DFT results

| crystal | symmetry | functional | remark | result |
|---|---|---|---|---|
| YNiGaAl$_3$ | Cmcm | DFT (r2SCAN) | metallic, and in good metals electrons carry most of the heat | bulk over shear modulus 1.60; longitudinal sound speed 6.05 km/s; transverse sound speed 3.53 km/s; mean sound speed 3.92 km/s; Debye temperature 454 K; minimum lattice thermal conductivity 1.1 W/(m K) |
| Ba$_3$Al$_2$Ge$_4$ | C2/m | DFT (r2SCAN) | - | volume 27.1 Å³/atom |
| RbKTl2Br4 | P2/m | r²SCAN+rVV10 | - | nearest neighbours (K–Br) 3.30 Å; nearest neighbours (Tl–Br) 3.30 Å; nearest neighbours (Rb–Br) 3.36 Å |
| Y$_8$GeSe$_4$S$_3$ | R$\bar{3}$m | DFT (r2SCAN) | - | states at the Fermi level 0.40 per eV per atom |
| ScZr$_2$Ga$_9$ | P4/mmm | DFT (r2SCAN) | - | wavelength (dip in reflectance) 620 nm; reflectance (dip in reflectance) 56 % |
| Y$_2$MnRh$_4$P$_3$ | P$\bar{4}$m2 | DFT (r2SCAN) | - | bulk modulus 168 GPa |
| ZrNiC | P-62m | DFT (r2SCAN) | - | states at the Fermi level 0.19 per eV per atom |
| Sr$_3$Pt$_2$Al$_2$ | Pbcm | DFT (r2SCAN) | - | mean Bader basin volume (Sr) 20.8 Å³; mean Bader basin volume (Pt) 37.6 Å³; mean Bader basin volume (Al) 21.9 Å³ |
| Ba2NpAmO6 | Fm-3m | hybrid DFT (HSE06) | - | calculated band gap 2.32 eV |
| Y$_6$Ge$_3$TeS$_2$ | C2/m | r²SCAN+rVV10 | - | mean Bader charge (Y) 1.75 e; mean Bader charge (Ge) -2.03 e; mean Bader charge (Te) -1.39 e; mean Bader charge (S) -1.53 e |
| YCuS2 | P212121 | DFT (r2SCAN) | - | elastic constant (C11) 111 GPa; elastic constant (C12) 60.8 GPa; elastic constant (C13) 66.9 GPa; elastic constant (C22) 112 GPa; elastic constant (C23) 55.0 GPa; elastic constant (C33) 128 GPa |
| ZnAu$_2$F$_8$ | P4/mcc | r²SCAN with spin–orbit coupling | - | valence spin splitting 0.00 meV; valence spin splitting coefficient α 0.00 eV Å; conduction spin splitting 0.00 meV; conduction spin splitting coefficient α 0.00 eV Å |